[DFT-r2SCAN] CuAu6 (space group R-3m, rhombohedral) (remark: elastically unstable): volumetric mass density = 17.5 g/cc
[DFT-r2SCAN] Au6GaBi (space group P4/mmm, tetragonal) (remark: elastically unstable): volumetric mass density = 14.9 g/cc
[DFT-r2SCAN] UOs2 (space group Fd-3m, cubic): volumetric mass density = 19.3 g/cc [measured: density = 19.42 g/cm³ (MgCu2 type (C15), 297 K, X-ray powder diffraction)]
[DFT-r2SCAN] AgPdTi2F11 (space group C2/m): volumetric mass density = 4.16 g/cc
[r2SCAN+rVV10] tellurium (space group Cmmm, orthorhombic) (remark: elastically unstable): volumetric mass density = 6.17 g/cc [measured: Te (hexagonal (trigonal symmetry), P3121): density = 6.24 g/cm³ (298 K)]
[DFT-r2SCAN] Cu2InIrO6 (space group C2/c, monoclinic): volumetric mass density = 7.51 g/cc
[DFT-r2SCAN] Ca2Pd4GeP3 (space group P-4m2, tetragonal): volumetric mass density = 6.37 g/cc
[DFT-r2SCAN] Ca2AgAu6 (space group P-3m1, trigonal): volumetric mass density = 12.2 g/cc